ordered Sn0.75Ge0.25S0.5Se1.5 (space group P3m1, #156) (-1.6% isotropic strain within the (0001) plane) was studied in HSE06+D3(BJ), where its calculated E_g (direct) equals 1.111 eV, its strain energy equals 6.026 meV/atom and its average in-plane stress (tensile positive) equals -2.641 GPa.

Within r2SCAN+rVV10, MnMg3Se4 (space group P-42m, #111) is found to have a largest local magnetic moment (spin contribution) of 4.460 μ_B.

Within r2SCAN meta-GGA, Mg2SnGeAs3P (space group P1) is found to have an avg. distance from As to its 4 NNs of 2.571 Å.

La2Rh4NiPtB2 (space group I4/mmm) was studied in SevenNet-l3i5 (machine-learned potential) (remark: without LO-TO splitting), where its maximum zone-center phonon frequency (no LO-TO splitting) equals 575 cm-1.

SrLaAgSeTe2 (space group Cmcm) was studied in TM, where its volume per atom equals 30 Å³ per atom.

Ta2Si (space group I4/mcm, #140) (+2.4% isotropic strain within the (110) plane) was studied in PET-OMAD-S (machine-learned potential), where its strain energy equals 17.79 meV/atom and its average in-plane stress (tensile positive) equals 7.197 GPa.

Mg2PdO4 (space group Cmmm, #65) was studied in HSE06 hybrid DFT, where its calculated VBM–CBM gap equals 3.4 eV.

Ca2VO3 (space group Immm, #71) (+1.6% [010] uniaxial strain) was studied in r2SCAN meta-GGA, where its total magnetic moment per atom equals 0.0 μB/atom.

Within r2SCAN+rVV10, Cd2BiSbO6 (space group R-3) is found to have a formation enthalpy of -1.4 eV per atom.

Within r2SCAN+D3(BJ), Sr2As2O2Te2Se (space group C2/m, #12) is found to have a hole conductivity effective mass (directional harmonic mean) of 0.258 m₀.

Sc2CuAgSn2S6 (space group Cm) was studied in DFT (PBEsol), where its speed of sound (shear waves, polycrystal) equals 2.157 km/s and its Θ_D (elastic) equals 261.9 K.

MgTi (space group P-6m2, #187) was studied in DFT (PBEsol), where its N(E) within ~0.2 eV of E_F equals 0.775 states/eV per atom, its directionally averaged bare plasma frequency equals 3.059 eV, its free-carrier plasma energy in the ab plane equals 3.689 eV, its free-carrier plasma energy in the c direction equals 0.924 eV, its directionally averaged resistivity–mean free path product equals 20.70 10⁻¹⁶ Ω m² and its product of resistivity and electron mean free path in the ab plane equals 14.34 10⁻¹⁶ Ω m².

Rh2Fe3 (space group I4/mmm, #139) was studied in r2SCAN meta-GGA, where its lowest zone-centre optic mode frequency (negative when imaginary) equals 122.8 cm-1.

Within PET-OMAD-S (machine-learned potential), ordered In0.6Ga0.2Al0.2N (space group R3m, #160) is found to have a formation enthalpy of -0.3 eV per atom.

Within PET-OMat-S (machine-learned potential), Zn6S3Se2Te (space group P31m, #157) is found to have a volume per atom of 23 Å³ per atom.

Within DFT (PBEsol), InGa2Al2Sb5 (space group I-4m2) is found to have a Θ_D (elastic) of 248.8 K.